We ran RPBE on r²SCAN geometries on La solute in ScAl in Pm-3m (rich limits set by the pure elements or spontaneous vacancies, ignoring other compounds) (remark: the same calculation in r2SCAN missed its lab check; may not be converged with the cell's size; this route is in doubt) and found that its Sc-rich equilibrium activation enthalpy of diffusion via V_Sc, with its most stable site as the zero of energy is 2.43 eV, its Q (V_Al mechanism, equilibrium, Sc-rich, from the most stable site) is 2.99 eV, its Q (V_Sc mechanism, equilibrium, Al-rich, from the most stable site) is 1.56 eV and its Al-rich equilibrium activation enthalpy of diffusion via V_Al, with its most stable site as the zero of energy is 5.58 eV.